DFT results

| formula | space group | system | theory | remark | formation energy [eV] |
|---|---|---|---|---|---|
| Mo₅W₃N₈ | Pm, monoclinic | Oᵢ[0] center, relative to the pure elements, supercell of 32 atoms | DFT (LDA) | - | 2.57 |
| B20 NiSi | P213 | neutral Ni vacancy, 32-atom cell, Si-rich | PET-MAD-S 1.6 (machine-learned potential) | - | 0.25 |
| Cd₄S₂SeTe | R3m, rhombohedral | Vac_{Cd}[0] center (next to 1 S and 3 Se), relative to the pure elements, supercell of 32 atoms | PET-OMat-S+D3(BJ) (machine-learned potential) | - | 2.78 |
| InAl2P3 | I-4m2 | neutral In interstitial, 30-atom cell, from the pure elements | DFT (PBEsol) | doubtful: it includes the strain energy of another functional's geometry | 4.27 |
| ZnCdS₂ | P-4m2, tetragonal | Cd_{Zn}[0] center, relative to the pure elements, supercell of 32 atoms | PBE+D3 | doubtful: it includes the strain energy of another functional's geometry | 0.41 |
| TaNbN | P31m | neutral Ta vacancy, 27-atom cell, from the pure elements | TPSS | doubtful: it includes the strain energy of another functional's geometry | 3.19 |
| Sc2AlN3 | C2/m | neutral Al-on-Sc antisite (site 1 of 2), 36-atom cell, from the pure elements | DFT (LDA) | doubtful | 1.66 |
| boron subphosphide | R-3m, rhombohedral | Bᵢ[0] center, in the phosphorus-rich limit, using a cell of 28 atoms | SCAN | doubtful: it includes the strain energy of another functional's geometry | 5.67 |